Crystal & System & Functional & Distance from the V atom to its nearest neighbour, O (charge -1) [Å] & Displacement of the V atom from the lattice site (charge -1) [Å] & Distance from the V atom to its nearest neighbour, O (charge -2) [Å] & Displacement of the V atom from the lattice site (charge -2) [Å] \\
\hline
zircon-type hafnium(IV) silicate & vanadium-for-Hf substitution & DFT (r2SCAN) & 2.03 & 0.18 & 2.12 & 0.30 \\